MgI2 in Fd-3m
functional: an optimally tuned hybrid (PBE-based)
tuned fraction of short-range exact exchange: 45.7 %
spatial spread of the Wannier orbital on which the hybrid functional is tuned: 2.41 Å²

U3Pt3Ga8 in C2/m, no. 12
functional: r²SCAN
ΔE_f: -0.64 eV per atom

PbGe2O6 in P-31m, no. 162
functional: HSEsol
atomic volume: 10.4 Å^3/atom

LuCu3ZnS4 in Cc, no. 9
functional: r²SCAN
ρ: 5.76 g cm⁻³
cohesive energy E_c: 4.16 eV per atom

Na3Fe2O5 in P21
functional: r2SCAN+U
theoretical band gap: 0.38 eV

CaZn2As2 in P-3m1, no. 164
functional: GGA-PBE
magnetization M: 0.00 μ_B/atom

Na2Mn2OSe2 in I4/mmm, no. 139
functional: r²SCAN
atomic volume: 18.4 Å^3/atom

Li2PtO2 in Immm, no. 71
functional: HSE
theoretical band gap: 3.58 eV

KCuZnP4 in Fdd2
functional: GGA-PBE
magnetization M: 0.00 μ_B/atom

Li4Yb3SnBi2 in I4mm, no. 107
functional: r2SCAN+rVV10
bulk modulus B: 35 GPa

Ruddlesden-Popper Sr3Mn2O7
functional: GGA-PBE
bulk modulus B: 137 GPa

BaPd2Zn3 in Cmcm, no. 63
functional: r²SCAN
ρ: 7.57 g cm⁻³
ΔE vs. competing phases: 18 meV atom⁻¹
cohesive energy E_c: 2.95 eV per atom
N(E_F): 0.32 per eV per atom

GdO(OH) in Pmn21, no. 31
functional: r2SCAN+rVV10
theoretical min. direct gap: 4.29 eV

defect chalcopyrite ZnAl2Te4
functional: HSEsol
theoretical band gap: 2.37 eV

spinel MgIn2Se4, gap: G0W0, wavelength: 480, thickness: 500
functional: r2SCAN+rVV10 with independent particles and G0W0's gap, at long wavelengths
long-wavelength refractive index (IPA): 2.58
long-wavelength birefringence in the independent-particle approximation: 0.000

NaCl-type ThAs
functional: r²SCAN
magnetization M: 0.00 μ_B/atom